First-principles data

compound & space group & system & functional & result & lab value \\
\hline
B3 zinc monoxide (110) surface & - & d_slab = 6.4 Å & PBE0@PBE & theoretical band gap E_g 3.8 eV & bulk ZnO (zinc blende, F-43m): band gap = 3.27 eV \\
sodium gold silver oxide (Na6AuAgO4) & Cmmm & - & MACE-MPA-0 (machine-learned potential) & bulk elastic modulus 36 GPa & - \\
wurtzite indium mononitride (11-20) surface & P6_3mc & d_slab = 9.0 Å & DFT-PBE & surface energy per unit area 1.3 J/m2 & - \\
TlAuP2 & R3m & (11-20) surface, 8.1 Å film & PET-MAD-S 1.6 (machine-learned potential) & surface energy per unit area 0.4 J/m2 & - \\